Crystal & System & Method & Remark & Al 2p3/2 binding energy shift relative to the substrate peak [eV] \\
\hline
amorphous Al$_{2}$O$_{3}$ surface at a coverage of 7.2 OH per nm² & surface Al atom (bonded to 6 O; 3.5 Å below the adsorbate-free surface's top heavy atom) beside intact adsorbed CH2, coverage 0.90 per nm² & HSE06 ΔSCF on r2SCAN+rVV10 geometries & one small patch, and a learned potential made the glass; the surface is metastable, as it has a lower form; at best metastable, as a reacted form is lower; a bond of the surface opens & -0.02 \\